{"formula": "Rb2Na2MgZn3As4", "sg": "#42", "case": "under 4.5 GPa pressure", "xc": "BEEF-vdW", "volume [Å³ per atom]": 22.8}
{"formula": "Ag3TaSSe3", "sg": "#160", "xc": "r²SCAN", "volume [Å³ per atom]": 29.6}
{"formula": "Sb2Te2S", "sg": "#12", "xc": "HSE06+D3(BJ)", "volume [Å³ per atom]": 27.5}
{"formula": "Ga2SiS", "sg": "#122", "xc": "GGA-PBEsol", "volume [Å³ per atom]": 21.3}
{"formula": "CsRbZn2Bi2 intermetallic", "sg": "#99", "xc": "GGA-PBEsol", "volume [Å³ per atom]": 33.5}
{"formula": "HfZrCSe", "sg": "#186", "xc": "r²SCAN", "volume [Å³ per atom]": 16.2}
{"formula": "AuHg2GaS4 (gold mercury gallium sulfide)", "sg": "#121", "xc": "LDA", "volume [Å³ per atom]": 22.6}
{"formula": "Li2MgZnAs2 (lithium magnesium zinc arsenide)", "sg": "#115", "xc": "r²SCAN", "volume [Å³ per atom]": 18.6}
{"formula": "In3P2As", "sg": "#164", "case": "+1% strain applied along the [0001] axis", "xc": "optB88-vdW", "volume [Å³ per atom]": 22.4}
{"formula": "MgSc2InN (magnesium scandium indium nitride)", "sg": "#123", "xc": "N12", "volume [Å³ per atom]": 16.7}
{"formula": "ZrNbSe4 (zirconium niobium selenide)", "sg": "#119", "case": "-0.5% strain applied along the [001] axis", "xc": "r²SCAN", "volume [Å³ per atom]": 24.1}
{"formula": "MgCdZn2O4", "sg": "Amm2", "xc": "r²SCAN", "volume [Å³ per atom]": 13.4}